Calculated properties

Within PBEsol+D3(BJ), anatase-type SnO2 (remark: doubtful: it includes the strain energy of another functional's geometry) is found to have an energy relative to the Cc structure of -444.7 meV/atom.